- Sr-Y-Al compound SrY2Al9 in R-3m, No. 166: DFT (r2SCAN) energy width ΔE of the hyperbolic window 0.00 eV, mean ε2 over 800–2500 nm (interband only, no Drude term) 62